{"compound": "Au3AgIn", "space_group": "P3m1", "system": "(11-20) surface, 4.6 Å film", "method": "MACE-MPA-0 (machine-learned potential)", "surface energy [J/m2]": 0.59}
{"compound": "TiPS3", "space_group": "R-3", "system": "isolated sheet, number of layers: 2", "method": "PBE+D3(BJ)", "work function [eV]": 4.24}
{"compound": "PdTeSe", "space_group": "P3m1", "method": "PBEsol", "volume [Å³/atom]": 21.3}
{"compound": "silicon phosphide", "system": "As_P center (site 3 of 3) in a sheet, on 1 of 18 sublattice sites", "method": "AM05", "remark": "doubtful: it includes the strain energy of another functional's geometry", "substitution energy [eV]": 0.16}
{"compound": "Pd2InSb(100) surface", "space_group": "Pmn21", "system": "film 5.9 angstroms in thickness", "method": "PBE", "theoretical band gap [eV]": 0.00}
{"compound": "CuPt-ordered Ga2AsSb(11-20) surface", "space_group": "R3m", "system": "film 4.2 angstroms in thickness", "method": "r2SCAN", "ionization energy [eV]": 5.26}
{"compound": "ScAlN2", "space_group": "Cm", "system": "(010) surface, 10.1 Å film", "method": "r2SCAN", "electron affinity [eV]": 1.66}
{"compound": "titanium monosulfide(11-20) surface", "space_group": "P-6m2", "system": "film 9.8 angstroms in thickness", "method": "SevenNet-0 (machine-learned potential)", "surface energy [J/m2]": 1.04}
{"compound": "LiAgS", "space_group": "F-43m", "method": "PBE", "theoretical band gap [eV]": 0.52}
{"compound": "SbAsO4", "system": "sheet", "method": "HSE06@PBE", "theoretical band gap [eV]": 5.13}
{"compound": "Y2Al3GaN6", "space_group": "P1", "method": "PBEsol", "mean distance from Ga to its 4 nearest neighbours [Å]": 1.952}
{"compound": "WRuO4(010) surface", "space_group": "Cmmm", "system": "film 10.3 angstroms in thickness", "method": "vdW-DF-C09", "density of states within about 0.2 eV of the Fermi level [states/eV per atom]": 0.445}
{"compound": "Sr2Ca2SiGe", "space_group": "Pmn21", "method": "PBE", "theoretical smallest direct gap [eV]": 0.392}
{"compound": "iron monoboride(001) surface", "space_group": "Pnma", "system": "film 5.9 angstroms in thickness", "method": "MS2", "density of states within about 0.2 eV of the Fermi level [states/eV per atom]": 0.474, "spin polarisation near the Fermi level [%]": -17.71, "largest spin moment on one atom [μB]": 2.265}
{"compound": "InGa2AlO6", "space_group": "R3", "system": "neutral V_In center, supercell of 40 atoms", "method": "PBE", "theoretical widest gap near the Fermi level [eV]": 2.208, "theoretical gap between filled and empty levels [eV]": 0.040}
{"compound": "Co5Pd2", "space_group": "C2/m", "method": "PBE", "net magnetic moment [μB/atom]": 1.33}
{"compound": "Pb2Sn2S3Se3", "space_group": "C2/m", "system": "isolated sheet, number of layers: 2", "method": "PBE+D3(BJ)", "remark": "doubtful: the average over energy may be far from the value at the Fermi level itself, and can even change the other way", "density of states within about 0.2 eV of the Fermi level [states/eV per atom]": 0.513}
{"compound": "Mg2AsI(11-20) surface", "space_group": "R3m", "system": "film 6.7 angstroms in thickness", "method": "PBE", "electron affinity [eV]": 3.55}
{"compound": "Cs2CdHgCl6", "space_group": "Fm-3m", "method": "RPBE", "highest zone-centre vibration of the computed cell [cm⁻¹]": 263.0}
{"compound": "MgCuSn(110) surface", "space_group": "F-43m", "system": "film 6.6 angstroms in thickness", "method": "PBE", "mean distance to the nearest neighbour [Å]": 2.667, "distance between the film's outermost nuclei [Å]": 4.597, "shortest distance between two atoms [Å]": 2.631}
{"compound": "SnGePI", "system": "isolated sheet", "method": "LDA", "mean in-plane Young's modulus of the sheet [N/m]": 66.58}
{"compound": "InGa3PAs3", "space_group": "Pm", "method": "PET-OMat-S (machine-learned potential)", "volume [Å³/atom]": 24.5}
{"compound": "alpha-tungsten disilicide(110) surface", "system": "film 6.9 angstroms in thickness", "method": "MACE-MPA-0 (machine-learned potential)", "surface energy [J/m2]": 2.00}
{"compound": "cesium bifluoride", "space_group": "I4/mcm", "method": "LDA", "density [g/cm³]": 4.333, "mean distance to the nearest neighbour [Å]": 1.600, "lattice constant a [Å]": 5.922, "lattice constant c [Å]": 7.514, "mean distance from Cs to its 8 nearest neighbours [Å]": 2.969, "measured": "density = 3.86 g/cm³, a = 6.14, c = 7.84 Å (α, 313 K)"}